Simulation summary

- Hf(OEt)4 adsorbed on amorphous SiO2 with 4.1 Si-CH3 per nm², coverage 0.34 per nm², intact: HSE06-D3//r2SCAN+rVV10 (remark: not checked against measurements; one small patch, and a learned potential made the glass; counts from the monomer, though the vapour can be largely dimers) binding energy to the surface (negative if bound) -0.98 eV
- NF3 on a Si(100)-(2×1) slab whose dimers each hold one NH2 and one H, with all NH2 on the same side of the row, coverage 0.85 per nm², intact: HSE06-D3//r2SCAN+rVV10 (remark: not checked against measurements; at best metastable, as a reacted form is lower in r2SCAN+rVV10) binding energy to the surface (negative if bound) -0.13 eV
- SiMe3Cl adsorbed on fluorinated monoclinic HfO2(001), with 7.6 bridging F per nm², coverage 0.95 per nm², intact: RPA@PBEsol//r2SCAN+rVV10 (remark: not checked against measurements; one of several forms of this termination; the surface is metastable, as it has a lower form; at best metastable, as a reacted form is lower in r2SCAN+rVV10) binding energy to the surface (negative if bound) -0.66 eV
- MeNH2 adsorbed on hydroxylated α-Al2O3(0001), with 15.3 bridging OH per nm², coverage 0.73 per nm², intact: RPA@PBEsol//r2SCAN+rVV10 (remark: not checked against measurements) binding energy to the surface (negative if bound) -0.41 eV